Simulation summary

boron subarsenide (B6As), sheared by +1.5% between the [0001] and [11-20] axes by PBEsol -> electron effective mass m* 0.34 m_e
monoclinic Cd3AsCl3 (#6) by HSE06 -> Debye temperature from elastic wave velocities 143.8 K